Computed values

Crystal	Functional	Remark	0 K thermochemical limit for the reaction [eV]
gas-phase dissociative ionization e⁻ + MoCpCl(CO)3 → MoCl(CO)3⁺ + Cp + 2 e⁻	r2SCAN-D4//ωB97X-D3(BJ)	not checked against measurements	11.64
gas-phase ion-pair formation e⁻ + SiMe2(OH) → SiMe2⁺ + OH⁻ + e⁻	ωB97M-V//ωB97X-D3(BJ)	not checked against measurements	10.22